First-principles data

Crystal & Case & Functional & Remark & Smallest-magnitude principal value of the ⁷³Ge hyperfine tensor [MHz] & ⁷³Ge hyperfine principal value A$_2$ (ordered by magnitude) [MHz] & Germanium-73 hyperfine interaction along the principal axis of strongest coupling [MHz] \\
\hline
monoclinic ZrO$_2$ & Y-on-Zr substitution adjacent to a Ge-on-Zr substitution (Y$_{Zr}$–Ge$_{Zr}$), charge 0, spin 1/2, about C1 symmetry, nucleus: Ge with 6 O at 1.86 to 2.02 Å, part of the defect, 2.87 Å from the atom with the most spin & HSE06 & a lower, rearranged state exists; the isotropic part lacks core polarization & 4.95 & 5.05 & 5.60 \\